DFT results

1. orthorhombic perovskite SmScO3: r²SCAN0 electronic permittivity 3.99
2. A15 Ti3Au: rev-vdW-DF2 spin moment of Ti 0.00 μB
3. delafossite LaCuO2 (R-3m): revPBE+D3 (remark: the highest of several in any direction) LO phonon at Γ 678 cm⁻¹
4. TeI4 (I4_1/amd, No. 141): B3LYP (remark: it relaxed far from the starting structure) volume 162 Å³/atom
5. orthopyroxene MnGeO3: optB86b-vdW (remark: in its own antiferromagnetic order) magnetic moment 0.0 μB/atom
6. zinc-blende InAs (F-43m): HSE06+D3 isotropic shear modulus 31.0 GPa, isotropic Young's modulus 80.3 GPa, isotropic Poisson's ratio 0.294, elastic constant C11 91.1 GPa, elastic constant C12 52.1 GPa, elastic constant C13 52.1 GPa [lab value: shear modulus 28 GPa, Young's modulus 74 GPa, Poisson's ratio 0.28 (polycrystal), C11 83.29 GPa (single crystal, 293 K), C12 45.26 GPa (zincblende, 298 K, n-type, ultrasound)]
7. Rb2CO3 (P2_1/c, No. 14): HSE06 formation energy -1.8 eV/atom [lab value: formation enthalpy -1136 kJ/mol (298 K)]
8. EuCd2P2 (P-3m1, No. 164): GGA-PBEsol volume 22 Å³/atom